Computed values

Q: What does DFT-r2SCAN give for Y4N3 [R-3m]?
A: The net magnetic moment μ is 0.00 μ_B/atom.

Task: estimate the DFT-r2SCAN result for the (100) surface of Sr2MnWO6 [P21/c] (remark: perhaps lowered by a distortion).
Answer: surface energy γ 1.00 J/m²

Q: What does r2SCAN+rVV10 give for Bi6Ba5 [Fdd2]?
A: The E_form is -0.96 eV per atom.

Q: What does r2SCAN+U give for FeMg4O5 [P2_1/m]?
A: The net magnetic moment μ is 0.00 μ_B/atom.

When Zn0.5Mn0.5Se (alloy, wurtzite, P63mc) is measured, the density is 4.7869 g/cm³ (X-ray density, X-ray diffraction).
Task: estimate the DFT-HSE06 result for MnZnSe2 [I-42d].
Answer: calculated Eg^dir 2.85 eV, mass density 4.72 g/cm³ and signed distance to the hull of all other phases (positive above) 7 meV atom⁻¹

Task: estimate the DFT-r2SCAN result for the (22-1) facet of TiMg2O3 [P-1].
Answer: surface energy γ 1.20 J/m²

Task: estimate the DFT-r2SCAN result for Sr18NiTi8O36 [Fmmm] (remark: without LO-TO splitting).
Answer: highest-frequency Γ mode without LO–TO splitting 826 cm⁻¹

Q: What does an index that was given by hand give for TiWRe2 [Fm-3m] (gap: HSE06, wavelength: 365, period: 100, width: 30, height: 150) (remark: with an index that was given by hand)?
A: The 365 nm transmittance as a wire-grid polarizer is 58 %, the thin-film refractive index (n) at λ = 365 nm is 4.02 and the extinction coefficient κ of the film at a wavelength of 365 nm is 2.45.

Measurements on Dy2O3 (phase not stated) find an electronic permittivity of 3.42 (optical-region permittivity, evaporated thin film, amorphous or polycrystalline).
Q: What does DFT-r2SCAN give for hexagonal Dy2O3?
A: The high-frequency dielectric constant ε∞ is 4.17, the lowest optical phonon frequency ω_opt(Γ) is 107 cm⁻¹ and the frequency of the highest optical mode at the Γ point (LO–TO splitting included) is 631 cm⁻¹.

Task: estimate the strained cells' levels (r2SCAN, without spin-orbit coupling) result for YAgTe2 [P-421m] (temperature: 600, bands: hse06, carriers: holes, doping: 19).
Answer: hole deformation potential Ξh 1.7 eV

Q: What does Boltzmann transport in two models of scattering (r2SCAN's bands fitted to HSE06's, with spin-orbit coupling) give for SnPbCaTe3 [I4mm] (temperature: 600, bands: hse06, doping: 19)?
A: The dual-sign Seebeck coefficient at 600 K is -18 μV/K.

Task: estimate the r2SCAN+rVV10 result for Cd4AsPI2 [Pc].
Answer: mass density 5.19 g/cm³, signed distance to the hull of all other phases (positive above) 14 meV atom⁻¹ and cohesion energy 2.20 eV per atom

Task: estimate the DFT-r2SCAN result for SrCuBS4 [P42/mnm].
Answer: E_form -0.94 eV per atom

Q: What does DFT-r2SCAN give for Pt2PmB2C [I4/mmm] (remark: 4f moments left out)?
A: The net magnetic moment μ is 0.00 μ_B/atom.

Q: What does DFT-r2SCAN give for Y8O7 [Fm-3m]?
A: The mass density is 6.08 g/cm³, the signed distance to the hull of all other phases (positive above) is 217 meV atom⁻¹, the cohesion energy is 6.32 eV per atom and the total density of states (TDOS) at EF is 0.59 per eV per atom.

Q: What does DFT-r2SCAN give for Mo2NbTiN2 [P4mm]?
A: The E_form is -1.03 eV per atom.

Task: estimate the r2SCAN+rVV10 result for InMn2AgSe4 [I-4].
Answer: bulk elastic modulus 54 GPa

Q: What does r2SCAN+U give for Cu2MoO4 [C2/c]?
A: The modulus of rigidity (G) is 28 GPa and the E is 74 GPa.

Q: What does DFT-r2SCAN give for Ga2AuIr8Ta9Si7 [I-4m2]?
A: The bulk elastic modulus is 217 GPa.

Task: estimate the DFT-r2SCAN result for Zr4CN3 [Pm-3m].
Answer: E_form -1.74 eV per atom

Task: estimate the DFT-r2SCAN result for Zr3Nb4Zn2 [I4/mmm].
Answer: mass density 7.62 g/cm³, signed distance to the hull of all other phases (positive above) 17 meV atom⁻¹, cohesion energy 5.19 eV per atom and total density of states (TDOS) at EF 0.93 per eV per atom

Task: estimate the DFT-r2SCAN result for InYNa2Se4 [P2/c].
Answer: E_form -1.44 eV per atom

Q: What does phonons at Γ and the response to a field (r2SCAN) give for Pd2BaO3 [I4_1/amd] (temperature: 900, bands: hse06, carriers: electrons, doping: 19)?
A: The static dielectric constant used in AMSET is 18.1 and the effective polar optical phonon energy ħω_po is 24 meV.

Q: What does DFT-r2SCAN give for Ti2BS [P6_3/mmc]?
A: The modulus of rigidity (G) is 124 GPa and the E is 296 GPa.